DFT results

crystal  symmetry  system  functional  result
Rb2LiCuCl6  Fm-3m  -  DFT-r2SCAN  volume 24 Å³ per atom
BaZrF6  R-3m  -  DFT-r2SCAN  nearest neighbours (Zr–F) 2.01 Å; nearest neighbours (Ba–F) 2.78 Å
Na3PaNp2N6  C2/m  -  DFT-r2SCAN  electron mass (at 19° from [101]) 3.2 m_e; electron mass (along b) 4.6 m_e; electron mass (at 20° from [10−1]) 16 m_e
MnNi9Al2  P4/mmm  -  DFT-r2SCAN  colour CIELAB (L*) 84; colour CIELAB (a*) -1; colour CIELAB (b*) 4; colour CIELAB (C*) 4
MgCdO2  Pmmn  -  DFT-r2SCAN  mean Bader charge (Mg) 1.75 e; mean Bader charge (Cd) 1.23 e; mean Bader charge (O) -1.49 e
MnSc2Se2S2  Cm  -  r2SCAN shifted to the HSE06 gap  refractive index at long wavelengths 2.76; electronic permittivity 7.60; refractive index at 589 nm 3.20; birefringence at long wavelengths 0.075; birefringence at 589 nm 0.263; onset of direct absorption at 1 per μm 2.10 eV
Rb2ZrW3O12  R-3m  -  DFT-r2SCAN  nearest neighbours (W–O) 1.88 Å; nearest neighbours (Zr–O) 2.08 Å; nearest neighbours (Rb–O) 3.15 Å
NiPt2Au  P4mm  -  DFT-r2SCAN  states at Fermi level with spin-orbit coupling 0.77 per eV per atom
Ba2Ge2Te5  Pna21  -  r2SCAN+rVV10 shifted to the HSE06 gap  calculated onset above band gap 0.24 eV; onset of direct absorption at 10 per μm 1.89 eV; direct absorption at 589 nm 16 per μm; efficiency of an ideal solar cell 0.5 μm thick by direct absorption 26.6 %
CsZrSe2F  P21/m  -  r2SCAN+rVV10  distance to the next valence band 0.07 eV
Fr2KVF6  R-3m  -  DFT-HSE06  sizes of the largest moments within atomic spheres (V) 1.56 μB
Sr2RhPt3Sb4  P-4m2  -  DFT-r2SCAN  calculated band gap 0.0 eV
La2Rh3AgAs4  P-4m2  -  DFT-r2SCAN  mean Bader basin volume (La) 21.3 Å³; mean Bader basin volume (Rh) 18.8 Å³; mean Bader basin volume (Ag) 17.9 Å³; mean Bader basin volume (As) 19.0 Å³
CaLa3Sn2  Ibam  -  DFT-r2SCAN  sizes of spin moments (with spin-orbit coupling, Ca) 0.19 μB; net spin moment (with spin-orbit coupling) 2.96 μB per formula unit
NbV4Mo3  Pmmm  -  DFT-r2SCAN  resistivity times mean free path along worst axis 7.70 ×10⁻¹⁶ Ω m²
RbRuS2  C2/c  -  r2SCAN+rVV10  mean electron effective mass 2.80 electron masses
GdAl3C3  P63/mmc  gadolinium-155 Mössbauer spectra  DFT-r2SCAN  isomer shift against a source in SmPd3 (Gd) 0.36 mm/s; quadrupole coupling (Gd) -2.98 mm/s; field gradient Vzz (Gd) -6.78 ×10²¹ V/m²; field gradient's asymmetry (Gd) 0.00
MgZn4Bi  F-43m  -  DFT-r2SCAN  interband ε2 (0.5 eV) 122; interband ε2 (0.75 eV) 154; interband ε2 (1 eV) 95; interband ε2 (1.25 eV) 84; interband ε2 (1.5 eV) 48; interband ε2 (2 eV) 25
Rb2LaThS4  P2/m  -  r2SCAN+rVV10  mean Bader charge (Rb) 0.78 e; mean Bader charge (La) 1.81 e; mean Bader charge (Th) 2.22 e; mean Bader charge (S) -1.39 e
Pd3Au3Te8  R-3m  -  r2SCAN+rVV10  mean Bader basin volume (Pd) 18.1 Å³; mean Bader basin volume (Au) 26.9 Å³; mean Bader basin volume (Te) 29.7 Å³
C2H2ClN3  Pca21  -  r2SCAN+rVV10  mean electron effective mass 1.80 electron masses
herbertsmithite (Cu3Zn(OH)6Cl2)  -  -  r2SCAN+U  formation energy -1.1 eV per atom
RbAg2VCl8  P-1  -  r2SCAN+rVV10  hole mass (at 13° from [011]) 0.99 m_e; hole mass (at 5° from [01−1]) 5.1 m_e; hole mass (at 5° from a) 11 m_e
LaRh12B6  R-3m  -  DFT-r2SCAN  plasma frequency 3.16 eV; rms Fermi velocity 2.61 ×10⁵ m/s; resistivity times mean free path 14.0 ×10⁻¹⁶ Ω m²; lowest plasma frequency 3.04 eV; highest plasma frequency 3.40 eV; resistivity times mean free path along best axis 13.9 ×10⁻¹⁶ Ω m²